| crystal | symmetry | functional | remark | result |
|---|---|---|---|---|
| monoclinic Cu$_6$MnZn$_2$ | #12 | r2SCAN | - | elastic constant (C11) 208 GPa; elastic constant (C12) 123 GPa; elastic constant (C13) 83.5 GPa; elastic constant (C22) 167 GPa; elastic constant (C23) 124 GPa; elastic constant (C33) 209 GPa |
| triclinic C$_{18}$H$_{12}$Br$_2$N$_2$Pd | #2 | r2SCAN+rVV10 | - | mean electron mass 5.40 m_e |
| monoclinic B$_5$O$_{10}$TbZn | #14 | r2SCAN | - | electron mass (at 9° from c) 0.62 m_e; electron mass (along b) 0.72 m_e; electron mass (at 9° from the normal to the bc plane) 0.82 m_e |
| hexagonal FeLaNi$_2$ | #194 | r2SCAN | - | interband ε2 (0.5 eV) 78; interband ε2 (0.75 eV) 47; interband ε2 (1 eV) 31; interband ε2 (1.25 eV) 25; interband ε2 (1.5 eV) 23; interband ε2 (2 eV) 23 |
| orthorhombic GeNi$_2$Sn | #57 | r2SCAN | metallic, and in good metals electrons carry most of the heat | bulk over shear modulus 2.83; longitudinal sound speed 4.74 km/s; transverse sound speed 2.32 km/s; mean sound speed 2.61 km/s; Debye temperature 314 K; minimum lattice thermal conductivity 0.85 W/(m K) |
| monoclinic Br$_6$Cs$_2$KLa | #14 | r2SCAN+rVV10 shifted to the HSE06 gap | - | refractive index at long wavelengths 1.68; electronic permittivity 2.82; refractive index at 589 nm 1.71; birefringence at long wavelengths 0.008; birefringence at 589 nm 0.009; Abbe number 37 |
| rhombohedral Be$_2$Cl$_8$CsY | #148 | r2SCAN+rVV10 | - | computed band gap 4.4 eV |
| orthorhombic Al$_3$Zr$_2$ | #43 | r2SCAN | - | nearest neighbours (Al–Al) 2.64 Å; nearest neighbours (Zr–Al) 2.88 Å |